First-principles data

Pt3GaO8 (R-3m) by r²SCAN+rVV10 -> imaginary dielectric function ε2 (interband only) at 3 eV 2.5, imaginary dielectric function ε2 (interband only) at 5 eV 8.2
Mg₂Pt₃Ge (R3̄m) by r2SCAN meta-GGA -> imaginary dielectric function ε2 (interband only) at 3 eV 9.2, imaginary dielectric function ε2 (interband only) at 5 eV 6.2
La₂Ni₂Ga₃ (C2/m) by r2SCAN meta-GGA -> imaginary dielectric function ε2 (interband only) at 3 eV 12, imaginary dielectric function ε2 (interband only) at 5 eV 7.2
ordered Na₂Ba₀.₂₅Sr₀.₇₅ (P3m1) by r2SCAN meta-GGA -> imaginary dielectric function ε2 (interband only) at 0.5 eV 72, imaginary dielectric function ε2 (interband only) at 0.75 eV 28, imaginary dielectric function ε2 (interband only) at 1 eV 14, imaginary dielectric function ε2 (interband only) at 1.25 eV 7.9, imaginary dielectric function ε2 (interband only) at 1.5 eV 5.0, imaginary dielectric function ε2 (interband only) at 2 eV 2.3
ThP₂ (Pnma) by r2SCAN meta-GGA -> imaginary dielectric function ε2 (interband only) at 0.5 eV 14, imaginary dielectric function ε2 (interband only) at 0.75 eV 9.1, imaginary dielectric function ε2 (interband only) at 1 eV 8.7, imaginary dielectric function ε2 (interband only) at 1.25 eV 11, imaginary dielectric function ε2 (interband only) at 1.5 eV 12, imaginary dielectric function ε2 (interband only) at 2 eV 15
Y2RhAuAl4 (Amm2) by r2SCAN meta-GGA -> imaginary dielectric function ε2 (interband only) at 0.5 eV 46, imaginary dielectric function ε2 (interband only) at 0.75 eV 29, imaginary dielectric function ε2 (interband only) at 1 eV 19, imaginary dielectric function ε2 (interband only) at 1.25 eV 20, imaginary dielectric function ε2 (interband only) at 1.5 eV 27, imaginary dielectric function ε2 (interband only) at 2 eV 20
Sc₂Pt₂Zn₃ (C2/m) by r2SCAN meta-GGA -> imaginary dielectric function ε2 (interband only) at 0.5 eV 83, imaginary dielectric function ε2 (interband only) at 0.75 eV 55, imaginary dielectric function ε2 (interband only) at 1 eV 35, imaginary dielectric function ε2 (interband only) at 1.25 eV 28, imaginary dielectric function ε2 (interband only) at 1.5 eV 21, imaginary dielectric function ε2 (interband only) at 2 eV 15
SrIr₆Ge₃Si (P6̄m2) by r2SCAN meta-GGA -> imaginary dielectric function ε2 (interband only) at 3 eV 16, imaginary dielectric function ε2 (interband only) at 5 eV 10
Sr2RhPtSn4 (Amm2) by r2SCAN meta-GGA -> imaginary dielectric function ε2 (interband only) at 3 eV 12, imaginary dielectric function ε2 (interband only) at 5 eV 6.9
Y₆AuTe₃S₂ (C2/m) by r²SCAN+rVV10 -> imaginary dielectric function ε2 (interband only) at 3 eV 5.6, imaginary dielectric function ε2 (interband only) at 5 eV 7.4
Y₂Pd₆Sb₃ (P6̄2m) by r2SCAN meta-GGA -> imaginary dielectric function ε2 (interband only) at 0.5 eV 80, imaginary dielectric function ε2 (interband only) at 0.75 eV 45, imaginary dielectric function ε2 (interband only) at 1 eV 34, imaginary dielectric function ε2 (interband only) at 1.25 eV 34, imaginary dielectric function ε2 (interband only) at 1.5 eV 24, imaginary dielectric function ε2 (interband only) at 2 eV 18
HfCoRhSn (F4̄3m) by r2SCAN meta-GGA -> imaginary dielectric function ε2 (interband only) at 3 eV 13, imaginary dielectric function ε2 (interband only) at 5 eV 15